## ZnCu2GeTe2Se2 (P1)
PET-MAD-S 1.6 (machine-learned potential) results
remark: without LO-TO splitting
top optical phonon: 228 cm-1

## ZrAsP (P4/nmm)
PBEsol results
volume: 17.3 Å³/atom